First-principles data

orthorhombic Fe4O5 (Cmcm) | r2SCAN+U (remark: without LO-TO splitting) | highest Γ-point phonon frequency 605 cm^-1
K2NaMnO4 (Fddd) | r2SCAN+U (remark: without LO-TO splitting) | highest Γ-point phonon frequency 837 cm^-1
orthorhombic BaPdSe4Y2 (Cmcm) | r2SCAN+rVV10 (remark: has imaginary modes; without LO-TO splitting) | highest Γ-point phonon frequency 225 cm^-1
monoclinic SnTe4Y2 (C2/m) | r2SCAN+rVV10 (remark: without LO-TO splitting) | highest Γ-point phonon frequency 181 cm^-1
PdSnF6 (P-31c) | r²SCAN (remark: without LO-TO splitting) | highest Γ-point phonon frequency 618 cm^-1
orthorhombic Ca2SrTe3 (Immm) | r2SCAN+rVV10 (remark: without LO-TO splitting) | highest Γ-point phonon frequency 184 cm^-1
monoclinic AsCuOSe (P21) | r²SCAN (remark: without LO-TO splitting) | highest Γ-point phonon frequency 760 cm^-1
orthorhombic GeO4V (Cmmm) | r2SCAN+U (remark: without LO-TO splitting) | highest Γ-point phonon frequency 829 cm^-1
Sr3CrN3 (P63/m) | r²SCAN (remark: without LO-TO splitting) | highest Γ-point phonon frequency 847 cm^-1
Co5B16 (Pmma) | r²SCAN (remark: without LO-TO splitting) | highest Γ-point phonon frequency 1089 cm^-1
orthorhombic palladium(II) selenite (Pnma) | r²SCAN (remark: without LO-TO splitting) | highest Γ-point phonon frequency 829 cm^-1
monoclinic GdH2NO5 (P21) | r2SCAN+rVV10 (remark: without LO-TO splitting) | highest Γ-point phonon frequency 3720 cm^-1
SrCuCr2O8 (P-1) | r²SCAN (remark: without LO-TO splitting) | highest Γ-point phonon frequency 952 cm^-1
rhombohedral Cl2Ni7O18Te6 (R-3) | r2SCAN+U (remark: without LO-TO splitting) | highest Γ-point phonon frequency 803 cm^-1
monoclinic ordered Ga0.5Al0.5PO4 (C2) | r²SCAN (remark: without LO-TO splitting) | highest Γ-point phonon frequency 1207 cm^-1
BiB2O4F (P32) | r²SCAN (remark: without LO-TO splitting) | highest Γ-point phonon frequency 1144 cm^-1